Simulation summary

CHGNet 0.3.0 (machine-learned potential) gives a beta-molybdenum monoboride(001) slab in Cmcm, #63 (4.6 Å slab) a surface energy of 2.4 J/m2.

DFT-PBE predicts that the (110) face of chromatite (calcium chromate(VI)) (7.8 Å slab) (remark: doubtful) has a surface energy of 0.4 J/m2.

Measurements on TaC (phase not stated) find a mean surface energy of 1.29 J/m² (1373 K). PET-MAD-S 1.6 (machine-learned potential) predicts that a B1 tantalum(IV) carbide(001) slab (4.5 Å slab) has a surface energy of 1.8 J/m2.

rSCAN predicts that the (100) surface of LiAgF2 in Pmn21 (4.7 Å film) (remark: doubtful: it includes the strain energy of another functional's geometry) has a surface energy of 0.4 J/m2.

PBEsol+D3(BJ) gives an InGaNSb(11-20) slab in R3m, #160 (9.7 Å slab) (remark: doubtful: it includes the strain energy of another functional's geometry) a surface energy of 0.6 J/m2.

DFT-PBE gives the (110) surface of CsCl-type CsAu in Pm-3m (6.2 Å film) a surface energy of 0.1 J/m2.

DFT-r2SCAN gives a β-lithium metagallate(010) slab (9.6 Å slab) a surface energy of 1.5 J/m2.

DFT-PBEsol predicts that a Sb2SeTe2(010) slab in C2/m, #12 (6.3 Å slab) has a surface energy of 0.4 J/m2.